Formula; System; Theory; Remark; Electric quadrupole coupling constant C_Q of the O-17 nucleus [MHz]
non-crystalline In–Ga–Zn oxide with [In]:[Ga]:[Zn] = 3:1:1; "O atom (bonded to 3 Ga; 2.86 Å from the defect) at an O vacancy holding one H (charge -1; as H on metal; the missing O was bonded to 2 In and 2 Zn; nearest metals Zn at 2.0 Å, In at 2.3 Å, In at 2.4 Å, Ga at 2.5 Å and Zn at 2.6 Å)"; LAK on r2SCAN geometries; "such values missed their lab check; a learned potential made the glass; it may ionize in a larger cell; metals trap two of the electrons, and in HSE06 such forms are almost never as stable as charge +1"; 5.22